First-principles data

Q: What does HSE06 hybrid DFT give for TiMnRhSi in F-43m?
A: The electron effective mass is 0.53 m_e.

Task: estimate the PET-OMAD-S (machine-learned potential) result for InAl5As4Sb2 in P3m1.
Answer: G_VRH 28.19 GPa, Hill-averaged Young's modulus 72.76 GPa, second-order elastic constant C11 93.89 GPa, second-order elastic constant C12 42.42 GPa, second-order elastic constant C13 32.21 GPa and second-order elastic constant C33 120.7 GPa